Computed values

Compound; Symmetry; Method; ΔE_hull [meV per atom]; Cohesive energy Ec [eV per atom]; Crystal density [g/cc]; measured
tetragonal BaS2; I4/mcm; r2SCAN+rVV10; 25; 4.47; 4.09; BaS2 (YbS2 type, C2/c): density 3.84 g/cm³ (single crystal, X-ray density, X-ray diffraction)